B3LYP-D4/C-PCM with no outer waters gives [TiO(C2H6O2)(H2O)3]²⁺ in aqueous solution (distorted octahedral, singlet, ligand bound by 2 alcohol OH, protonated at coordinated alcohol O ×2; ligand, in any protonation state: ethylene glycol) a shortest bond length from Ti to the ligand's alcohol OH of 2.075 Å, a longest bond length from Ti to the ligand's alcohol OH of 2.340 Å, a r(Ti-oxo) of 1.616 Å and a Ti–OH2 bond length of 2.074 Å.